Task: estimate the HSE06-D3(BJ)//r2SCAN+rVV10 result for the etch step (*O)3Si(CH3) + HF(g) + HF(g) → (*O)2SiF(CH3) + *OH + HF(g) (HF breaking the Si-O back bond, with a second HF as the proton's relay) on amorphous SiO2 with 4.1 Si-CH3 per nm² (at the Si that starts bonded to O at 1.62, O at 1.64, O at 1.67 and C at 1.85 Å, whose 1.62 Å bond breaks, 1.45 nm² cell) (remark: not checked against measurements; a better way to the gas may need less; may include the release of crowding strain; one patch of a glass that a learned potential made; one site of one small amorphous model).
Answer: E_des of the gaseous product 0.34 eV